a free-standing (100) film of 8 cation layers cut from tetragonal (P42/nmc) Hf0.5Zr0.5O2, indexed on a 3.6 × 3.6 × 5.2 Å cell, Hf and Zr in alternate planes, with 4 H2O taken up on each face per 37 Å² cell; one-shot HSE06 on r2SCAN+rVV10 orbitals and geometries (remark: not checked against measurements; it may have no barrier to the lower form; only metastable); relative energy (references: bulk monoclinic P21/c and free H2O, 0 K) 14.4 meV per cation